Simulation summary

[GGA-PBEsol] SnGe5C2 (R3m): softest optical mode frequency at q = 0 (negative if unstable) = 48.40 cm-1
[r²SCAN] CuIn2AsSe2 (I-4m2): softest optical mode frequency at q = 0 (negative if unstable) = 45.68 cm-1, average lattice thermal conductivity at 300 K = 7.308 W m⁻¹ K⁻¹, in-plane (⊥ c) lattice thermal conductivity at 300 K = 7.996 W m⁻¹ K⁻¹, average lattice thermal conductivity of the isotopically pure crystal at 300 K = 7.341 W m⁻¹ K⁻¹
[GGA-PBEsol] In2Ga3As4Sb (Cm): softest optical mode frequency at q = 0 (negative if unstable) = 46.78 cm-1
[GGA-PBEsol] Ba2CaTaO6 (C2/m): softest optical mode frequency at q = 0 (negative if unstable) = 45.07 cm-1
[r²SCAN] ZnV2O6 (Amm2): softest optical mode frequency at q = 0 (negative if unstable) = 46.93 cm-1
[PET-OMat-S (machine-learned potential)] Ca2Ag3Au (R-3m): softest optical mode frequency at q = 0 (negative if unstable) = 41.89 cm-1
[optB88-vdW] Sn3S2Se2Te2 (P3m1): softest optical mode frequency at q = 0 (negative if unstable) = 17.39 cm-1
[GGA-PBEsol] InAl3P3Sb (Pmm2): softest optical mode frequency at q = 0 (negative if unstable) = 60.80 cm-1
[r2SCAN+rVV10] Sn3Ge2S10 (P-3m1): softest optical mode frequency at q = 0 (negative if unstable) = 15.82 cm-1
[PET-OMat-S (machine-learned potential)] AuGaTe2 (I-42d): softest optical mode frequency at q = 0 (negative if unstable) = 19.52 cm-1
[GGA-PBEsol] Co2InGe2 (P-3m1): softest optical mode frequency at q = 0 (negative if unstable) = 91.99 cm-1
[r2SCAN+D3(BJ)-ATM] LaHfSbO6 (P312): softest optical mode frequency at q = 0 (negative if unstable) = 96.90 cm-1, average ε_∞ = 3.817, orientationally averaged refractive index in the long-wavelength limit = 1.954, double refraction (n_e − n_o) = -0.122
[PET-OMAD-S+D3(BJ) (machine-learned potential)] Ga2Al2As3Sb (C2), -2% biaxial strain in the (001) plane: softest optical mode frequency at q = 0 (negative if unstable) = 60.85 cm-1
[MACE-MPA-0 (machine-learned potential)] V2MoRe (F-43m), on the lattice of V2MoCr: softest optical mode frequency at q = 0 (negative if unstable) = 234.3 cm-1
[r2SCAN+D4] CsCaCO3F (P-6m2), on the lattice of CsSrCO3F: softest optical mode frequency at q = 0 (negative if unstable) = -136.5 cm-1, average ε_∞ = 2.439, orientationally averaged refractive index in the long-wavelength limit = 1.562, double refraction (n_e − n_o) = -0.106
[GGA-PBEsol] CsRbTeF6 (P3): softest optical mode frequency at q = 0 (negative if unstable) = 39.44 cm-1
[r²SCAN] V2WIn (P4/mmm): softest optical mode frequency at q = 0 (negative if unstable) = 123.2 cm-1
[GGA-PBEsol] NbAuAl2 (P4/mmm), -1% biaxial strain in the (100) plane: softest optical mode frequency at q = 0 (negative if unstable) = 91.45 cm-1
[GGA-PBEsol] CaGa2O4 (P2_1): softest optical mode frequency at q = 0 (negative if unstable) = 68.52 cm-1, average ε_∞ = 3.502, orientationally averaged refractive index in the long-wavelength limit = 1.871; vs lab value: CaGa2O4 (phase not stated): refractive index 1.751 (at 589 nm, least principal value)
[GGA-PBEsol] GaGeSb (P-3m1): softest optical mode frequency at q = 0 (negative if unstable) = 39.76 cm-1
[HSE] PdIn (Pm-3m), -1% biaxial strain in the (111) plane: softest optical mode frequency at q = 0 (negative if unstable) = 133.5 cm-1
[GGA-PBEsol] AgCuZnTiSe4 (I-4): softest optical mode frequency at q = 0 (negative if unstable) = 39.13 cm-1
[GGA-PBEsol] HfNiGa (I4mm): softest optical mode frequency at q = 0 (negative if unstable) = 124.7 cm-1, 300 K lattice-scattering resistivity in the basal plane = 43.37 μΩ·cm, ρ_ph(300 K) along c = 51.28 μΩ·cm, λ_ep = 0.996, electron MFP at 300 K = 2.341 nm
[GGA-PBEsol] Ta3Ge5As (C2): softest optical mode frequency at q = 0 (negative if unstable) = 88.10 cm-1